First-principles data

According to rVV10, C2H8FN4O4P (space group Cc) (remark: doubtful: the cell isn't fully relaxed) has a calculated direct band gap of 4.884 eV.